r2SCAN with half a core hole predicts that an O atom (neighbours Ga at 1.87 Å (which has 4 O), Ga at 1.88 Å (4 O), Zn at 2.16 Å (5 O); 1.51 Å from the defect) at an O vacancy (charge +2; the missing O was bonded to 2 In, 1 Ga and 1 Zn; nearest metals Zn at 1.9 Å, Ga at 2.0 Å, In at 2.4 Å, In at 2.6 Å and Ga at 3.3 Å) in amorphous 2:1:2 indium-gallium-zinc oxide (1 eV broadening, energy scale calibrated to ZnO's measured peak) (remark: not checked against measurements; a learned potential made the glass) has an O K-edge absorption cross section at the 1st of 3 peaks of 1.43 Mb, a σ_peak (O K-edge, 2nd of 3 peaks) of 0.67 Mb and a maximum cross-section of the 3rd of 3 peaks in the O K-edge absorption spectrum of 0.73 Mb.

DFT-HSE06 gives C_O + F near the interface of amorphous Al₂O₃ on amorphous InGaZnO₄ (6.3 Å into the amorphous InGaZnO4 from interface 2) (remark: one site in one model; shallow levels aren't counted; includes a wider rearrangement of the stack) a stable charge state q at EF = EV (amorphous InGaZnO₄) of 4 e and an equilibrium charge state at EF = EC in a-InGaZnO₄ of 3 e.

r2SCAN+rVV10 predicts that one vanadium atom on an unsupported 1H-WS₂ monolayer with two neighbouring sulfur vacancies on the upper side (at the transition state for passing through) has a structural deformation energy of the sheet of 5.63 eV.

RPBE//rev-vdW-DF2 gives the loss of one H atom from adsorbed CH₃CH₂CH₃ to the W(110) surface, leaving CH₃CH₂CH₂* and H* a transition-state energy referenced to the vapour-phase reactant of 1.15 eV.

DFT-r2SCAN gives an In atom (neighbours O at 2.03, 2.14, 2.34 and 2.59 Å; H at 1.73 Å; nearest metal Zn at 3.16 Å; 1.73 Å from the defect) at an O vacancy holding one H (charge -1; as H on metal; the missing O was bonded to 1 In and 2 Zn; nearest metals Zn at 1.8 Å, In at 2.1 Å, Zn at 2.8 Å, Zn at 2.8 Å and Zn at 3.0 Å) in amorphous In-Ga-Zn oxide (In:Ga:Zn = 1:3:6) (remark: such values missed their lab check, which had only other elements; a learned potential made the glass; it may ionize in a larger cell; metals trap two of the electrons, and in HSE06 such forms are almost never as stable as charge +1) a C_Q (e²qQ/h) of ¹¹⁵In of -537 MHz and an electric-field-gradient (EFG) asymmetry η of 0.50.

a collision-limit estimate on r2SCAN-D4//PBE0-D3(BJ) predicts that the gas-phase reaction Mg(iPr-amd)2 → Mg(iPr-amd) + iPr-amd (iPr-amd: N,N'-diisopropylacetamidinato) (remark: not checked against measurements) has a log10 of the upper limit to the high-pressure-limit rate constant (s⁻¹) at 200 °C of -25.1, a log10 of the upper limit to the high-pressure-limit rate constant (s⁻¹) at 300 °C of -17.0 and a log10 of the upper limit to the high-pressure-limit rate constant (s⁻¹) at 400 °C of -11.2.

DFT-r2SCAN gives wurtzite Al0.75Sc0.25N with La on 8.33% of the cation sites ((0001) film at +2% biaxial strain, one quasi-random Al32Sc12La4N48 cell, single domain) (remark: the same calculation in r2SCAN+rVV10 missed its lab check) an effective d33 of a film clamped by its substrate, along the film normal of 13.38 pm/V.

PBE0-D3(BJ)//ωB97X-D3(BJ) gives gaseous WO(OH) (name: hydroxooxotungsten) (remark: not checked against measurements) a first vertical ionization energy of 8.84 eV, an adiabatic ionization energy (AIE) of 8.10 eV and an EA_vert of 1.21 eV.

DFT (LDA) predicts that wurtzite Al₀.₇₅Sc₀.₂₅N in which Mg replaces 12.5% of the cations and 4.17% of the N sites are left vacant for charge compensation (stress-free, one quasi-random Al30Sc12Mg6N46 cell, single domain) (remark: the same calculation in r2SCAN+rVV10 missed its lab check) has a piezoelectric strain constant d33 of 33.9 pm/V, a piezoelectric strain constant d31 of -11.7 pm/V, a piezoelectric strain constant d15 of -2.7 pm/V and a d33,f piezo coefficient of a clamped thin film (c-axis direction) of 16.97 pm/V.

HISS predicts that the O-site N dopant in amorphous InGaZnO (In/Ga/Zn = 5/1/6) (at an O site originally bonded to Ga at 1.82 Å, In at 2.15 Å, In at 2.16 Å) (remark: a learned potential made the glass; not checked against measurements, and a related check on crystals missed; a single hole may be bound too weakly; one site in one model; may include the glass's own relaxation) has a correlation energy U of 0.17 eV.

ωB97X-D3(BJ) gives gaseous RhBr4⁻ (triplet, anion of: rhodium tetrabromide) (remark: a ground state's spin is unsure) a distance from central Rh to ligand Br of 2.395 Å, a smallest ∠(Br–Rh–Br) of 95 degrees and a largest ∠Br–Rh–Br of 147 degrees.

DFT-r2SCAN predicts that a free-standing 1.26 nm thick (100) film of NiSi2 (Fm-3m) (9 atomic layers, both faces Si-terminated, 300 K, current along [011]) (remark: not checked against measurements) has a ballistic Landauer conductance per unit width at μ − EF = -0.2 eV of 11.1 G₀/nm, a ballistic Landauer conductance per unit width at μ − EF = -0.1 eV of 10.8 G₀/nm, a ballistic Landauer conductance per unit width at μ − EF = +0.1 eV of 11.7 G₀/nm and a ballistic Landauer conductance per unit width at μ − EF = +0.2 eV of 11.3 G₀/nm.